With DFT (r2SCAN), we obtain for an In atom (bonded to 6 O; 3.99 Å from the defect) at an O vacancy holding one H (charge +1; as H on metal; the missing O was bonded to 1 In, 1 Ga and 2 Zn; nearest metals Zn at 1.6 Å, In at 2.2 Å, Zn at 2.6 Å, Ga at 3.1 Å and In at 3.4 Å) in a-InGaZnO$_{4}$ (cooling rate 270 K/ps) (remark: such values missed their lab check, which had only other elements; a learned potential made the glass; includes a lasting rearrangement of the glass) a C_Q(¹¹⁵In) of 235 MHz and an asymmetry parameter of the nuclear quadrupole interaction of 0.55.